First-principles data

We ran PBEsol on BaGa2Se4 in Cccm and found that its harmonic mean of the directional hole effective masses is 0.617 m_0, its shear modulus (VRH average) is 16.04 GPa, its Young's modulus E in the Hill approximation is 40.79 GPa, its ν_VRH is 0.272, its polycrystalline longitudinal elastic wave velocity v_l is 3.210 km/s and its polycrystalline shear wave velocity is 1.797 km/s.

When Se substituting for O (site 1 of 3) in keatite (SiO2) in P43212 (1 in 24) is calculated with PBEsol, the energy of substitution is 4.32 eV.